PdTe2 (space group Pa-3), neutral Te vacancy, 24-atom cell, Te-rich
functional: PBE
remark: doubtful
defect formation energy: 1.39 eV

InGaPAs (space group R3m), neutral In-on-As antisite, 28-atom cell, from the pure elements
functional: SevenNet-0+D3(BJ) (machine-learned potential)
defect formation energy: 1.55 eV

SnSSe (space group I4_1md), Se_{i}^{×}, 24-atom cell, μ_i = μ_i(pure element)
functional: PET-OMat-S (machine-learned potential)
defect formation energy: 1.25 eV

W2Mo2SeTe7 (space group Pm), V_{Te}^{×} (site 6 of 7), 24-atom cell, μ_i = μ_i(pure element)
functional: rev-vdW-DF2
remark: doubtful: it includes the strain energy of another functional's geometry
defect formation energy: 1.94 eV

ScAlN2 (space group R3m), F_{i}^{×}, 28-atom cell, μ_i = μ_i(pure element)
functional: LDA
defect formation energy: -1.55 eV

TiO2(B) (space group C2/m), V_{O}^{×} (site 2 of 4), 36-atom simulation cell, O-rich chemical potentials
functional: r2SCAN
remark: doubtful: it includes the strain energy of another functional's geometry
defect formation energy: 5.44 eV

LaYO3 (space group P3m1), Y_{La}^{×}, 30-atom supercell at +2% equibiaxial strain parallel to (0001), pure elements as reservoirs
functional: PBE
remark: doubtful: it includes the strain energy of another functional's geometry
defect formation energy: -0.66 eV

SrInSn (space group P63/mmc), neutral Sn vacancy, 36-atom cell, from the pure elements
functional: PBEsol
defect formation energy: 1.33 eV

Hf3ZrO8 (space group Pmm2), neutral Hf vacancy (site 1 of 2), 24-atom cell, from the pure elements
functional: PBEsol
defect formation energy: 16.58 eV

orthorhombic KNbO3, V_{K}^{×}, 30-atom cell, μ_i = μ_i(pure element)
functional: PBEsol
defect formation energy: 4.55 eV

AlPS2Se2 (space group P-4), Al_{P}^{×}, 24-atom cell, μ_i = μ_i(pure element)
functional: r²SCAN+rVV10
remark: doubtful: it includes the strain energy of another functional's geometry
defect formation energy: 0.38 eV

KO3Br (space group R3m), Br_{i}^{×}, 45-atom cell, μ_i = μ_i(pure element)
functional: vdW-DF-cx
remark: doubtful: it includes the strain energy of another functional's geometry
defect formation energy: 0.54 eV